| Compound | Case | Functional | Remark | ⁶⁷Zn quadrupole coupling constant (C_Q) [MHz] | Quadrupolar asymmetry parameter ηQ |
|---|---|---|---|---|---|
| amorphous InGaZnO4 (cooled at 270 K/ps) | Zn atom (bonded to 4 O; 2.48 Å from the defect) at interstitial H (charge -1; as a hydroxyl; nearest metals Zn at 2.4 Å, Zn at 2.5 Å, In at 2.7 Å, In at 2.8 Å and Ga at 3.2 Å) | r²SCAN | such values missed their lab check; a learned potential made the glass; metals trap two of the electrons, and in HSE06 such forms are almost never as stable as charge +1 | -29.7 | 0.49 |